DFT results

crystal, case, theory, remark, result
a-Al2O3, "one H2O molecule, at one cell's lowest site, centred 1.59 Å from the nearest atom of the undisturbed glass, closest contact H to O 1.64 Å, at rest", r2SCAN+rVV10, "a learned potential made the glass; bonds of the glass change; for the intact gas, which may also react with the glass", net Bader charge on the molecule -0.07 e; bond length (maximum over the molecule's bonds) 1.011 Å; maximum displacement d_max of any glass atom 1.40 Å; deformation energy of the glass 0.89 eV; residual strain energy E_strain after removing the gas 0.13 eV
bare Ru(0001) versus methylated amorphous SiO2 (SiOCH model) with 2.8 Si-CH3 per nm² and 1.4 OH per nm², "initial uptake of tricarbonyl(2,3-dimethylbutadiene)ruthenium after the inhibitor aniline (100 Pa; a layer with a one-molecule gap in each cell wherever it stays), precursor at 10 Pa", transition-state theory on r2SCAN+rVV10 (no better than guessing on published processes), "this method missed its lab check on sticking probabilities; first steps on ideal surfaces, not a film's selectivity; one patch of a glass that a learned potential made; the limits are for a further step that takes 1 s or no time; the slab may have a lower form; this approach missed its lab check on selectivity; uptake on Ru(0001) may be too high; uptake on SiOCH is rough", "lower bound on log10 of the ratio of uptake rates, Ru(0001) to SiOCH, at 250 °C 12.0; lower bound on log10 of the ratio of uptake rates, Ru(0001) to SiOCH, at 350 °C 11.1; maximum log10 ratio of uptake rates, Ru(0001) over SiOCH, at 250 °C (upper bound) 13.6; maximum log10 ratio of uptake rates, Ru(0001) over SiOCH, at 350 °C (upper bound) 13.7"
the gas-phase reaction Mo(iPrCp)2H2 + NH3 → Mo(iPrCp)H2(NH2) + iPrCpH, -, PBE0-D3(BJ), not checked against measurements, "reaction enthalpy change, ΔH_rxn (298 K) 221.8 kJ mol⁻¹; ΔrS(298 K, 1 bar) 75 J/(mol K)"
pristine (100) face of TiN, "ordered monolayer of the phosphonic acid C10H6F17O3P (R-PO(OH)2 → RPO3H* + ½ H2, R = 1H,1H,2H,2H-perfluorodecyl), 2.8 molecules per nm², 1 per cell", rev-vdW-DF2, this kind of calculation missed its lab check; such tilts were far too large, polar angle of the tail axis measured from the substrate normal 46 degrees
gas-phase reaction HfCpCl3 + cyclo[NHSiH2NHSiH2] → Hf(NHSiH2NHSiH2(cyclo[CHCHCHCHCH]))Cl3, second reactant: a molecular model of a silazane ring of two Si; surface modeled: silicon nitride, transition-state theory with Eckart tunneling on r2SCAN-D4//ωB97X-D3(BJ), "not checked against measurements; another of the model's groups binds in the highest saddle, which may lie too low; a structure keeps a stray imaginary mode", log10(k_∞/cm³ molecule⁻¹ s⁻¹) at 100 °C -27.0; log10(k_∞/cm³ molecule⁻¹ s⁻¹) at 200 °C -24.8; log10(k_∞/cm³ molecule⁻¹ s⁻¹) at 300 °C -23.3; log10(k_∞/cm³ molecule⁻¹ s⁻¹) at 400 °C -22.3
the aqueous cleavage of the Ge-H bond of GeH(GeH3)2-H (a cluster model of germanium) by OH⁻, "4 further explicit waters, etchant at 1 mol/L, an alternative to the lowest path found, direct path with no adduct", ωB97M-V/SMD//B3LYP-D4, this method missed its lab check; ωB97M-V's barriers for Ge and SiGe are far above those from measured etch rates, maximum Gibbs energy rise from the reactants or any minimum to a later transition state at 25 °C 133.2 kJ mol⁻¹
low-density a-InGaZnO4 model with ρ = 5.53 g·cm⁻³, "Zn atom (bonded to 4 O at 1.87 to 2.02 Å), defect-free, quenched sample 1", LAK on r2SCAN geometries, such values missed their lab check; a learned potential made the glass, C_Q (e²qQ/h) of ⁶⁷Zn -19.2 MHz
gaseous MoCpH(CO)⁻, "doublet, anion of: carbonyl(cyclopentadienyl)hydridomolybdenum", ωB97X-D3(BJ), a ground state's spin is unsure, zero-point vibrational energy (ZPVE) 2.666 eV